Simulation summary

r2SCAN+rVV10 predicts that ZnBeI4 (space group I222) has an energy offset between the first and second valence bands of 0.00 eV.
DFT (r2SCAN) gives SrSnTeO6 (space group P-31c) an energy offset between the first and second valence bands of 0.00 eV.